DFT results

[r2SCAN + T-matrix and Boltzmann transport] zinc-blende indium(III) arsenide (F4̄3m), In-site Er, neutral, 1e20 defects/cm³ (remark: this method missed its lab check; the host's gap nearly or wholly closes in this functional): mean phonon-defect scattering rate (0.5 THz) = 0.21 ns⁻¹, mean phonon-defect scattering rate (1 THz) = 9.5 ns⁻¹, mean phonon-defect scattering rate (1.5 THz) = 54 ns⁻¹, mean phonon-defect scattering rate (2 THz) = 22 ns⁻¹
[r2SCAN + T-matrix and Boltzmann transport] 3C-silicon carbide (F-43m, no. 216), As_C, defect charge +1, concentration 1e20 cm⁻³, carrier-phonon scattering not included (remark: this method missed its lab check on dopants that give free carriers; the defect's scattering is probably a little low): mean phonon-defect scattering rate (2 THz) = 0.45 ns⁻¹, mean phonon-defect scattering rate (3 THz) = 3.4 ns⁻¹, mean phonon-defect scattering rate (4 THz) = 23 ns⁻¹, mean phonon-defect scattering rate (6 THz) = 320 ns⁻¹, mean phonon-defect scattering rate (8 THz) = 100 ns⁻¹, mean phonon-defect scattering rate (12 THz) = 84 ns⁻¹
[r2SCAN + T-matrix and Boltzmann transport] indium gallium zinc oxide (R3m, no. 160), Y_Zn, ordered host, 1×10²⁰ defects per cm³ in charge state +1, excluding free-carrier scattering (remark: this method missed its lab check on dopants that give free carriers; the defect's scattering is probably a little low; the real, disordered material conducts heat much less well): mean phonon-defect scattering rate (0.5 THz) = 0.044 ns⁻¹, mean phonon-defect scattering rate (1 THz) = 0.65 ns⁻¹, mean phonon-defect scattering rate (1.5 THz) = 5.7 ns⁻¹, mean phonon-defect scattering rate (2 THz) = 21 ns⁻¹, mean phonon-defect scattering rate (3 THz) = 63 ns⁻¹, mean phonon-defect scattering rate (4 THz) = 22 ns⁻¹
[r2SCAN + T-matrix and Boltzmann transport] wurtzite GaN (P63mc), Rh on Ga's site, charge +2, no free-carrier scattering, 1e20 defects/cm³ (remark: this method missed its lab check on dopants that give free carriers; the defect's scattering is probably a little low): mean phonon-defect scattering rate (1 THz) = 0.034 ns⁻¹, mean phonon-defect scattering rate (1.5 THz) = 0.21 ns⁻¹, mean phonon-defect scattering rate (2 THz) = 0.91 ns⁻¹, mean phonon-defect scattering rate (3 THz) = 23 ns⁻¹, mean phonon-defect scattering rate (4 THz) = 82 ns⁻¹, mean phonon-defect scattering rate (6 THz) = 53 ns⁻¹
[r2SCAN + T-matrix and Boltzmann transport] magnesium oxide, Zn_i, defect charge +2, concentration 1e20 cm⁻³, carrier-phonon scattering not included (remark: this method missed its lab check on dopants that give free carriers; the defect's scattering is probably a little low): mean phonon-defect scattering rate (2 THz) = 510 ns⁻¹, mean phonon-defect scattering rate (3 THz) = 790 ns⁻¹, mean phonon-defect scattering rate (4 THz) = 350 ns⁻¹, mean phonon-defect scattering rate (6 THz) = 350 ns⁻¹, mean phonon-defect scattering rate (8 THz) = 190 ns⁻¹, mean phonon-defect scattering rate (12 THz) = 310 ns⁻¹
[r2SCAN + T-matrix and Boltzmann transport] α-Ga2O3 (R-3c), interstitial H, charge +1, no free-carrier scattering, 1e20 defects/cm³ (remark: this method missed its lab check on dopants that give free carriers; the defect's scattering is probably a little low): mean phonon-defect scattering rate (1.5 THz) = 0.64 ns⁻¹, mean phonon-defect scattering rate (2 THz) = 2.5 ns⁻¹, mean phonon-defect scattering rate (3 THz) = 28 ns⁻¹, mean phonon-defect scattering rate (4 THz) = 48 ns⁻¹, mean phonon-defect scattering rate (6 THz) = 40 ns⁻¹, mean phonon-defect scattering rate (8 THz) = 80 ns⁻¹
[PBEsol (partly with r2SCAN force constants) + T-matrix and Boltzmann transport] c-boron nitride, H_N, 1×10²⁰ cm⁻³ defects in the -2 charge state, H displaced on relaxation into an interstitial–vacancy-like pair, without phonon–carrier scattering (remark: the same calculation in r2SCAN missed its lab check on dopants that give free carriers; the defect's scattering is probably a little low; from a small supercell, whose images affect the defect strongly; rough, as a distortion around the defect is nearly unstable): mean phonon-defect scattering rate (3 THz) = 0.61 ns⁻¹, mean phonon-defect scattering rate (4 THz) = 2.0 ns⁻¹, mean phonon-defect scattering rate (6 THz) = 12 ns⁻¹, mean phonon-defect scattering rate (8 THz) = 44 ns⁻¹, mean phonon-defect scattering rate (12 THz) = 170 ns⁻¹, mean phonon-defect scattering rate (16 THz) = 150 ns⁻¹
[HSE06 (partly with r2SCAN force constants) + T-matrix and Boltzmann transport] gallium phosphide, Si_Ga, defect charge +1, concentration 1e20 cm⁻³, carrier-phonon scattering not included (remark: the same calculation in r2SCAN missed its lab check on dopants that give free carriers; the defect's scattering is probably a little low): mean phonon-defect scattering rate (0.5 THz) = 0.0039 ns⁻¹, mean phonon-defect scattering rate (1 THz) = 0.069 ns⁻¹, mean phonon-defect scattering rate (1.5 THz) = 0.41 ns⁻¹, mean phonon-defect scattering rate (2 THz) = 1.7 ns⁻¹, mean phonon-defect scattering rate (3 THz) = 18 ns⁻¹
[PBEsol (partly with r2SCAN force constants) + T-matrix and Boltzmann transport] zinc-blende Ge0.5Si0.5, B_Si, ordered host, 1×10²⁰ defects per cm³ in charge state -1, excluding free-carrier scattering (remark: the same calculation in r2SCAN missed its lab check on dopants that give free carriers; the real, disordered material conducts heat much less well): mean phonon-defect scattering rate (0.5 THz) = 0.0014 ns⁻¹, mean phonon-defect scattering rate (1 THz) = 0.028 ns⁻¹, mean phonon-defect scattering rate (1.5 THz) = 0.20 ns⁻¹, mean phonon-defect scattering rate (2 THz) = 1.5 ns⁻¹, mean phonon-defect scattering rate (3 THz) = 36 ns⁻¹, mean phonon-defect scattering rate (4 THz) = 53 ns⁻¹
[HSE06 (partly with r2SCAN force constants) + T-matrix and Boltzmann transport] silicon, Ti_i, q = +1, S = 3/2, without phonon–carrier scattering, n_def = 1×10²⁰ cm⁻³ (remark: the same calculation in r2SCAN missed its lab check on dopants that give free carriers; leaves out scattering by the defect's spin or reorientation): mean phonon-defect scattering rate (1 THz) = 0.10 ns⁻¹, mean phonon-defect scattering rate (1.5 THz) = 0.56 ns⁻¹, mean phonon-defect scattering rate (2 THz) = 2.0 ns⁻¹, mean phonon-defect scattering rate (3 THz) = 14 ns⁻¹, mean phonon-defect scattering rate (4 THz) = 66 ns⁻¹, mean phonon-defect scattering rate (6 THz) = 140 ns⁻¹
[r2SCAN + T-matrix and Boltzmann transport] wurtzite AlN, Bi on Al's site, charge +2, no free-carrier scattering, 1e20 defects/cm³ (remark: this method missed its lab check on dopants that give free carriers; the defect's scattering is probably a little low): mean phonon-defect scattering rate (2 THz) = 16 ns⁻¹, mean phonon-defect scattering rate (3 THz) = 720 ns⁻¹, mean phonon-defect scattering rate (4 THz) = 210 ns⁻¹, mean phonon-defect scattering rate (6 THz) = 70 ns⁻¹, mean phonon-defect scattering rate (8 THz) = 110 ns⁻¹, mean phonon-defect scattering rate (12 THz) = 110 ns⁻¹
[HSE06 (partly with r2SCAN force constants) + T-matrix and Boltzmann transport] bixbyite indium oxide, As_i, defect charge +3, concentration 1e20 cm⁻³, carrier-phonon scattering not included (remark: the same calculation in r2SCAN missed its lab check on dopants that give free carriers; the defect's scattering is probably a little low; rough, as an atom is too loosely held to be harmonic): mean phonon-defect scattering rate (0.5 THz) = 800 ns⁻¹, mean phonon-defect scattering rate (1 THz) = 54 ns⁻¹, mean phonon-defect scattering rate (1.5 THz) = 97 ns⁻¹, mean phonon-defect scattering rate (2 THz) = 180 ns⁻¹, mean phonon-defect scattering rate (3 THz) = 150 ns⁻¹, mean phonon-defect scattering rate (4 THz) = 150 ns⁻¹